* MgRuP (Pnma): DFT-r2SCAN orientationally averaged coefficient of linear thermal expansion αL at room temperature from fully quasiharmonic r²SCAN calculations 10.3 10⁻⁶/K, fraction of the positive contribution to thermal expansion canceled by modes with negative Grüneisen parameters at room temperature (r2SCAN) 0.00 %
* wolframite-type scandium tantalate: DFT-r2SCAN orientationally averaged coefficient of linear thermal expansion αL at room temperature from fully quasiharmonic r²SCAN calculations 4.0 10⁻⁶/K, fraction of the positive contribution to thermal expansion canceled by modes with negative Grüneisen parameters at room temperature (r2SCAN) 6 %
* Sb4Ta5 (I4/m): DFT-r2SCAN orientationally averaged coefficient of linear thermal expansion αL at room temperature from fully quasiharmonic r²SCAN calculations 8.9 10⁻⁶/K, fraction of the positive contribution to thermal expansion canceled by modes with negative Grüneisen parameters at room temperature (r2SCAN) 0.00 %
* AlGeSc (Cmcm): DFT-r2SCAN orientationally averaged coefficient of linear thermal expansion αL at room temperature from fully quasiharmonic r²SCAN calculations 13.1 10⁻⁶/K, fraction of the positive contribution to thermal expansion canceled by modes with negative Grüneisen parameters at room temperature (r2SCAN) 0.00 %, r²SCAN coefficient of thermal expansion along the direction of lowest expansion at room temperature 12.2 10⁻⁶/K, maximum coefficient of linear thermal expansion in any direction at room temperature (r2SCAN) 12.6 10⁻⁶/K
* La3Ni2B2N3 (I4/mmm): DFT-r2SCAN orientationally averaged coefficient of linear thermal expansion αL at room temperature from fully quasiharmonic r²SCAN calculations 10.5 10⁻⁶/K, fraction of the positive contribution to thermal expansion canceled by modes with negative Grüneisen parameters at room temperature (r2SCAN) 0.00 %
* BiRuSe (P2_1/c): r2SCAN+rVV10 orientationally averaged coefficient of linear thermal expansion αL at room temperature from fully quasiharmonic r²SCAN calculations 7.8 10⁻⁶/K, fraction of the positive contribution to thermal expansion canceled by modes with negative Grüneisen parameters at room temperature (r2SCAN) 0.00 %
* MoO6Y2 (P2_12_12_1): DFT-r2SCAN orientationally averaged coefficient of linear thermal expansion αL at room temperature from fully quasiharmonic r²SCAN calculations 9.5 10⁻⁶/K, fraction of the positive contribution to thermal expansion canceled by modes with negative Grüneisen parameters at room temperature (r2SCAN) 0.00 %
* aragonite-type lanthanum borate: r2SCAN+rVV10 orientationally averaged coefficient of linear thermal expansion αL at room temperature from fully quasiharmonic r²SCAN calculations 11.8 10⁻⁶/K, fraction of the positive contribution to thermal expansion canceled by modes with negative Grüneisen parameters at room temperature (r2SCAN) 0.00 %, r²SCAN coefficient of thermal expansion along the direction of lowest expansion at room temperature 5.7 10⁻⁶/K, maximum coefficient of linear thermal expansion in any direction at room temperature (r2SCAN) 20.3 10⁻⁶/K